DFT results

With MACE-MPA-0 (machine-learned potential), we obtain for MnFe₅Se₆ (P-3m1) ((0001) in-plane biaxial strain of +2.4%, no out-of-plane cell relaxation) an elastic strain energy of 7.817 meV atom⁻¹ and a ⟨σ∥⟩ (tension positive) of 2.953 GPa.
Calculations on chalcopyrite CuGaSe2 (I-42d) (+1.6% biaxial strain in the (001) plane) with SevenNet-0 (machine-learned potential) yield an elastic strain energy of 1.938 meV atom⁻¹ and a ⟨σ∥⟩ (tension positive) of 0.856 GPa.
Calculations on Sn2S3Te (R-3m) (+2% uniaxial strain along [11-20]) with PET-OMAD-S (machine-learned potential) yield an elastic strain energy of 1.542 meV atom⁻¹ and a uniaxial stress (tension positive) of 0.947 GPa.
With PBE+D3(BJ), we obtain for antifluorite Na2S (Fm-3m) (+1% biaxial strain in the (001) plane, other dimensions held) an elastic strain energy of 0.816 meV atom⁻¹ and a ⟨σ∥⟩ (tension positive) of 0.745 GPa.